## tetragonal PbVO₃, AFM, alternating (110) planes
PBEsol results
calculated bandgap: 0.15 eV

## Al1 B1 N1 Sb1 (space group Pmm2)
PW91 results
calculated bandgap: 0.00 eV

## As2 S3, nanosheet
HSE06@PBE results
calculated bandgap: 1.70 eV

## S1 Se1 W1, nanosheet
HSE06 results
calculated bandgap: 2.39 eV

## anatase TiO₂ (space group I4₁/amd)
HSE06 results
calculated bandgap: 3.64 eV
measured: band gap = 3.15 eV (anatase)

## Fe4Co3Ni (space group Cmmm), -0.5% biaxial strain in the (001) plane
PBEsol results
calculated bandgap: 0.00 eV

## Au1 Bi1 (space group P4/mmm)
PBE+D3(BJ) results
calculated bandgap: 0.00 eV

## Ge3 O8 Si1 (space group P2/m)
r2SCAN+rVV10 results
calculated bandgap: 2.95 eV

## Ga7 In1 Se8 (space group P3m1)
HSE06@PBE results
calculated bandgap: 1.33 eV

## ottemannite Sn2S3 (space group Pnma)
HSEsol results
calculated bandgap: 1.07 eV
measured: band gap = 1.1 eV

## Cd3 O8 Sn5 (space group Cm)
r2SCAN+rVV10 results
calculated bandgap: 0.47 eV

## BaSrZr2O6 (space group Amm2)
RPBE results
calculated bandgap: 3.28 eV

## GeZrO4 (space group Cmmm), +1% uniaxial strain along [010]
PBE results
calculated bandgap: 1.44 eV

## O5 Ta2 (space group Pmmn)
HSE06@PBE results
calculated bandgap: 4.00 eV
measured: O5 Ta2 (phase not stated): band gap = 4.0 eV (n-type)

## Li2 O2 Zn1 (space group P2₁/c)
mBJ results
calculated bandgap: 4.04 eV

## Ge1 Si1 (space group P-6m2), (10-10) biaxial strain, ε∥ = -1.5%, ε⊥ = 0
MS2 results
calculated bandgap: 0.57 eV
measured: Si0.5Ge0.5 (alloy, amorphous): optical gap = 1.45 eV (film, hydrogenated a-Si,Ge:H, about 50 at.% Ge, glow discharge, Tauc plot)